Computed values

## NaCl-type thulium mononitride (100), TmN-terminated, with TmN beneath
r²SCAN results
γ_surf: 1.27 J/m²

## lead zirconium oxide (011) [Pbam], O-terminated, with O and O beneath
r²SCAN results
γ_surf: 1.06 J/m²

## Li2Nd2Si3 [Cmcm], (100) surface, ending in Li2Nd2Si3 over Li2Nd2Si3
r²SCAN results
γ_surf: 1.34 J/m²

## MgIr₃Si₇ (0001) [R-3c], terminated by half a plane of Mg, with 3 Si beneath
r²SCAN results
γ_surf: 1.56 J/m²

## Sr₂LaPt (101) [P4/nmm], SrLa-terminated, with Pt beneath
r²SCAN results
γ_surf: 0.64 J/m²

## silver(I) phosphate (001) [C2/c], terminated by half a plane of Ag, with Ag and O beneath
r²SCAN results
γ_surf: 0.49 J/m²

## NiAs-type PtSb (10-10) [P6₃/mmc], Sb-terminated, with 2 Pt beneath
r²SCAN results
γ_surf: 0.61 J/m²

## double perovskite strontium nickel molybdate (100) [I4/m], O-terminated, with O beneath
r2SCAN+U results
γ_surf: 1.12 J/m²

## ScAuAl (10-10) [P-62c], Sc-terminated, with Sc and 2 Au beneath
r²SCAN results
γ_surf: 1.72 J/m²

## palladium ditelluride (110) [Cmce], Te-terminated, with Pd beneath
r2SCAN+rVV10 results
γ_surf: 0.66 J/m²

## TiGa₂ (101) [I4₁/amd], Ga-terminated, with Ga, Ga and Ti beneath
r²SCAN results
γ_surf: 1.66 J/m²

## Sc₃SbSe₂ (13-3) [C2/c], Sc₃SbSe₂-terminated, with Sc₃SbSe₂ beneath
r²SCAN results
γ_surf: 0.92 J/m²

## tetraindium tritelluride (120) [Pnnm], terminated by half a plane of Te, with In beneath
r2SCAN+rVV10 results
γ_surf: 0.44 J/m²

## Sc₃Se₂S₂ (001) [C2/m], Se-terminated, with Sc beneath
r²SCAN results
γ_surf: 0.48 J/m²

## C8H12Li2N2O13 [P21/m], (10-1) surface, ending in LiO2 over H6O2
r2SCAN+rVV10 results
γ_surf: 0.17 J/m²

## La6PS5 [C2/m], (10-1) surface, ending in La6PS5 over La6PS5
r2SCAN+rVV10 results
γ_surf: 0.84 J/m²

## Y₂CoCrO₆ (11-3) [P2₁/c], terminated by 3 O, with O beneath
r2SCAN+U results
γ_surf: 1.67 J/m²

## Ca8Al3 [P-1], (010) surface, ending in half a plane of Ca2Al over Ca
r²SCAN results
γ_surf: 0.75 J/m²

## Ga4SnSb2Se [I-42m], (110) surface, ending in half a plane of Ga2Sb2 over Ga2SnSe
r2SCAN+rVV10 results
γ_surf: 0.93 J/m²

## UOsB₄ (010) [Cmmm], U-terminated, with 2 B beneath
r²SCAN results
γ_surf: 2.62 J/m²

## Sr₂NbO₃N (110) [Cmcm], terminated by half a plane of O, with O beneath
r²SCAN results
γ_surf: 1.20 J/m²

## delafossite YCuO₂ (01-15) [R-3m], terminated by half a plane of Cu, with YO₂ beneath
r²SCAN results
γ_surf: 1.16 J/m²

## PtTi₄S₈ (31-2) [C2/m], terminated by half a plane of Pt, with 2 S beneath
r²SCAN results
γ_surf: 0.39 J/m²

## Sr₂Sn (100) [Pnma], Sr-terminated, with Sr and 2 Sn beneath
r²SCAN results
γ_surf: 0.58 J/m²